First-principles data

Formula, Space group, System, Functional, Remark, Result
gallium monoarsenide, -, "Be-vacancy pair (Be_Ga–v_As), -1 charge state, S = 1/2, symmetry close to Cs", DD-PBE0 on HSE06 geometries, this charge is never the stable one, net spin on all the As atoms 0.35 electrons; net spin on all the Be atoms 0.00 electrons; net spin on all the Ga atoms 0.64 electrons
germanium, -, "As-vacancy pair (As_Ge–v_Ge), measured cell parameters, net charge 0, electron spin 1/2, defect symmetry close to Cs", r2SCAN on HSE06 geometries, probably depends on the cell's size; sensitive to the k-mesh, net spin on all the As atoms 0.00 electrons; net spin on all the Ge atoms 1.00 electrons
bixbyite diindium trioxide, -, "As atom occupying an O lattice site (As_O), +2 charge state, S = 1/2, symmetry close to C1", DD-PBE0 on HSE06 geometries, this charge is never the stable one, net spin on all the As atoms 0.59 electrons; net spin on all the In atoms 0.08 electrons; net spin on all the O atoms 0.32 electrons
C, Fd-3m, "As on C's site next to Be on C's site, charge 0, spin 1/2, about C3v symmetry", r2SCAN on HSE06 geometries, -, net spin on all the As atoms 0.22 electrons; net spin on all the Be atoms 0.12 electrons; net spin on all the C atoms 0.67 electrons